| crystal | system | functional | remark | core-level N 1s binding-energy shift (relative to N bonded to 2 H and C in gaseous APTES, after adding the adsorbate-free surface's work function) [eV] | initial-state part of the N 1s shift (relative to N bonded to 2 H and C in gaseous APTES, after adding the adsorbate-free surface's work function) [eV] | final-state (screening) part of the N 1s shift (relative to N bonded to 2 H and C in gaseous APTES, after adding the adsorbate-free surface's work function) [eV] |
|---|---|---|---|---|---|---|
| pristine Cu(111) | N atom (bonded to 2 H and C, and to Cu of the surface) of intact adsorbed (3-aminopropyl)triethoxysilane, coverage 0.67 per nm² | r2SCAN ΔSCF on r2SCAN+rVV10 geometries | not checked against measurements | 0.01 | 2.76 | -2.75 |